Computed values

At the EAM (force field) level, Ni₄Co₅ [I4/mmm, No. 139] (remark: without LO-TO splitting) shows a highest optical phonon frequency at Γ of 282 cm^-1.

According to DFT-PBEsol, ordered Hf₀.₅Zr₀.₅N [C2/m, No. 12] (biaxially strained by -0.5% in the (001) plane) has a D(E) averaged from about 0.4 eV below to about 0.4 eV above E_F of 0.309 states/eV per atom, a strain-induced change in total energy of 0.990 meV/atom and an avg. in-plane stress (+ = tension) of -2.564 GPa.

According to DFT (r2SCAN), PtLa [P6₃/mmc, No. 194] has a D(E) averaged from about 0.2 eV below to about 0.2 eV above E_F of 0.544 states/eV per atom and a Fermi-surface average of v_F of 5.561 10⁵ m/s.

At the DFT (r2SCAN) level, Ni₉Co₂Fe [P4/mmm, No. 123] (at 4 GPa) shows an elastic stiffness coefficient c44 of 145.1 GPa and a maximum spin magnetic moment on a single atom of 3.168 μ_B.

At the r2SCAN+D3(BJ) level, C₂₂H₈S₆ [P-1, No. 2] shows a harmonic mean of the directional hole effective masses of 4.644 mₑ.

According to r2SCAN+SOC, Pt₄Ru₄Mo₄W₃Ta [Immm, No. 71] has a D(E) averaged from about 0.4 eV below to about 0.4 eV above E_F of 0.591 states/eV per atom.

At the DFT-PBEsol level, GdCoPb5 [P4/mmm] (+2% biaxial strain in the (001) plane, other dimensions held) shows a total magnetic moment per atom of 1.11 μB/atom.

At the MACE-MPA-0 (machine-learned potential) level, chromium titanium aluminium carbide (TiCr₂AlC₂) [P6₃/mmc, No. 194] shows a min. optical phonon freq. at Γ (imag. as negative) of 80.28 cm^-1.

At the WC level, Zn₃Pt₅ [Cmmm, No. 65] (+2% uniaxial strain parallel to [001]) shows a theoretical band gap of 0.00 eV.

At the SevenNet-l3i5 (machine-learned potential) level, Mn₆BGe₂ [P-62m, No. 189] (remark: doubtful: it relaxed to a cell whose proportions differ from the given one's by over 8%) shows a min. optical phonon freq. at Γ (imag. as negative) of 87.22 cm^-1.

According to hybrid DFT (HSE06), ordered Sn₀.₂₅Si₀.₂₅Ge₀.₅ [Pmm2, No. 25] has an enthalpy of formation of 0.09 eV per atom.

At the HSE06+D3(BJ) level, Mo₃VSe₇Te [P3m1, No. 156] shows a D(E) averaged from about 0.4 eV below to about 0.4 eV above E_F of 0.082 states/eV per atom, a spin polarization near the Fermi level of 30.29 % and a maximum spin magnetic moment on a single atom of 1.308 μ_B.

According to HISS, AlCo₃WMo₂Ge₂ [Pm, No. 6] has a theoretical band gap of 0.00 eV.

At the DD-RSH-CAM level, PN₂F₅ [P1, No. 1] shows a theoretical min. direct gap of 15.52 eV.

According to DFT (r2SCAN), NbMnCdZnO₆ [P1, No. 1] (in the ferromagnetic phase) has a cell parameter a of 5.169 Å, a lattice parameter b of 5.340 Å, a c-axis lattice parameter of 5.451 Å, a mass per unit volume of 6.192 g cm⁻³ and a mean nearest-neighbor separation of 1.948 Å.

At the hybrid DFT (HSE06) level, YGeNO₂ [Imma, No. 74] shows a theoretical band gap of 2.88 eV.

According to DFT-PBEsol, Ni₃PtCa₂ [R-3m, No. 166] has a min. optical phonon freq. at Γ (imag. as negative) of 125.9 cm^-1.

At the DFT (r2SCAN) level, MgSe₂ [P-3m1, No. 164] (remark: doubtful: it includes the strain energy of another functional's geometry) shows an enthalpy of formation of -0.49 eV per atom.

At the DFT-PBEsol level, PbGe₃Se₂Te₂ [Fmm2, No. 42] (keeping the Sn₃PbSe₂Te₂ lattice) shows an electron band mass of 0.17 mₑ.

According to SOGGA, Cu2HgSnTe4 [I-42m] (-1.2% uniaxial strain along [001]) has a cell volume per atom of 29.0 Å³ per atom.

According to DFT (LDA), AlYSc₂N₄ [P4mm, No. 99] (keeping the Sc₂InAlN₄ lattice) has a D(E) averaged from about 0.2 eV below to about 0.2 eV above E_F of 0.023 states/eV per atom.

According to DFT (r2SCAN), Pd₂Zr₃Si₃ [Cmcm, No. 63] has a cell volume per atom of 16.9 Å³ per atom.

According to DFT (r2SCAN), AlCo₂Ge [Fm-3m, No. 225] has a total magnetic moment per atom of 0.33 μB/atom.

According to v2-sregTM, Cr₄Ge₂CN [P-3m1, No. 164] (antiferromagnetic order between adjacent (11-20) planes) has a D(E) averaged from about 0.4 eV below to about 0.4 eV above E_F of 0.666 states/eV per atom and a maximum spin magnetic moment on a single atom of 2.267 μ_B.